compound, space group, theory, result
ErCr4Al8, "I4/mmm, tetragonal", r2SCAN meta-GGA, number of 5d electrons per erbium atom in filled states 2.2; occupied Er 5d band centre relative to EF -2.49 eV; number of 3d electrons per chromium atom in filled states 5.1; occupied Cr 3d band centre relative to EF -2.46 eV; number of 3p electrons per aluminum atom in filled states 2.2; occupied Al 3p band centre relative to EF -3.68 eV
Ba2AuIn3Sn4, "P-4m2, tetragonal", r2SCAN meta-GGA, number of 5p electrons per barium atom in filled states 6.0; occupied Ba 5p band centre relative to EF -14.47 eV; number of 5d electrons per gold atom in filled states 9.7; occupied Au 5d band centre relative to EF -4.42 eV; number of 5s electrons per indium atom in filled states 1.2; occupied In 5s band centre relative to EF -6.07 eV